Calculated properties

Compound & Symmetry & Method & Unscreened plasma energy of free electrons [eV] & Least unscreened plasma energy over polarisations [eV] & Lowest plasmon [eV] & Sunlight absorbed by an opaque piece [%] & Daylight through a 10 nm film [%] & Width of hyperbolic range [eV] \\
\hline
YRh2PtB & P4/mmm, No. 123 & r2SCAN meta-GGA & 1.68 & 1.28 & 13.79 & 44 & 15 & 0.00 \\